{"formula": "fluorinated α-Al2O3(0001), θ(F) = 15.3 nm⁻²", "case": "top Al atom (originally bonded to 3 O and 3 F) carrying 2 OCH3 (the surface has 2 F fewer), 1.37 nm² cell", "xc": "r2SCAN+rVV10", "remark": "a state may be metastable", "Al Bader charge [e]": 2.60, "combined Bader charge of the ligands [e]": -1.69, "Al atom outward displacement [Å]": 0.04, "shortest Al–surface bond length [Å]": 1.78, "residual coordination number of the Al atom to the surface": 4}